First-principles data

1. hydroxylated α-cristobalite SiO2(101) (single silanols, 4.9 OH/nm²), band of the bend of OH bonded to Si (mixed with the Si-O stretch of OH bonded to Si; 2 modes per cell) at the reacting site before the step O-SiMe3* + ZnEt2 → O-ZnEt* + SiMe3Et (earlier: SiMe3(NMe2) binds at O-H and loses NMe2 as HNMe2), 1.6 nm² surface cell: GGA-PBEsol (remark: not checked against measurements; rough, from few k-points) infrared intensity (per cell, summed over both in-plane directions) 160 km/mol